Calculated properties

Task: estimate the PBEsol+DMFT result for substitutional Mn on the Ta site (MnTa) in tantalum pentoxide [Pmmn] (12.5% Mn doping).
Answer: max. long-lived d moment (PM state) 2.383 μ_B and maximum instantaneous local moment of a d shell 2.754 μ_B

Task: estimate the PBEsol+DMFT result for Ti6C2O [P42/mnm].
Answer: max. long-lived d moment (PM state) 0.093 μ_B, maximum instantaneous local moment of a d shell 1.589 μ_B and quasiparticle mass renormalization 1.192